Compound  Space group  Functional  Result
Ba4Pu3O10  C2/m  r2SCAN+U  theoretical energy gap 1.80 eV
BaAg2MnV2O8  P-3  r2SCAN+U  ratio of bulk modulus to shear modulus 2.92; longitudinal elastic wave velocity (v_l) 4.86 km s⁻¹; shear sound velocity 2.36 km s⁻¹; average sound velocity 2.65 km s⁻¹; characteristic Debye temperature Θ 328 K; minimum lattice thermal conductivity 0.92 W/(m K)
LaSbTe  P4/nmm  r2SCAN+rVV10  ⟨ε_2^inter⟩ (800–2500 nm) 8.9
BaO (barium monoxide)  P63/m  r2SCAN + spin-orbit coupling  valence-band spin splitting 0.00 meV; spin-splitting parameter α of the valence band 0.00 eV Å; conduction band spin-splitting energy 0.00 meV; spin-splitting coefficient α for conduction electrons 0.00 eV Å